Simulation summary

Compound	Symmetry	Case	Functional	Net moment [μB/atom]
(100)-oriented Cu4Ni4Pt surface	I4/mmm	15.2 Å film	DFT (LDA)	0.1